Calculated properties

amorphous As27Ge18Se55 / r²SCAN+rVV10 (remark: a learned potential made the glass; this method failed its lab check; its conductivities tend to be low) / thermal conductivity at room temperature from Allen-Feldman theory: 0.145 W/m-K / heat diffusivity at room temperature: 0.109 mm²/s
amorphous Si95Al5 oxide / r2SCAN (remark: a learned potential made the glass) / static relative permittivity: 3.977
amorphous Se78Si22 / r2SCAN (remark: a learned potential made the glass) / static relative permittivity: 6.068
amorphous Sn48Ge20In16Zn16 oxide / r²SCAN+rVV10 (remark: a learned potential made the glass) / vibrational specific heat (harmonic, T = 100 K): 0.170 J/g·K / vibrational specific heat (harmonic, T = 150 K): 0.253 J/g·K / vibrational specific heat (harmonic, T = 200 K): 0.318 J/g·K / vibrational specific heat (harmonic, T = 250 K): 0.366 J/g·K / vibrational specific heat (harmonic, T = 300 K): 0.402 J/g·K / vibrational specific heat (harmonic, T = 400 K): 0.449 J/g·K